Computed values

[r²SCAN] amorphous Ga13Ge25Sb32Se30 (remark: a learned potential made the glass): εs = 28.6
[r²SCAN] amorphous Hf52Ta43Zr5 oxide (remark: a learned potential made the glass): εs = 19.4
[r²SCAN] amorphous Si58Mg27Zr15 oxide (remark: a learned potential made the glass): εs = 7.54
[r²SCAN] amorphous 90.7SiO2·9.3P2O5 (remark: a learned potential made the glass): εs = 4.08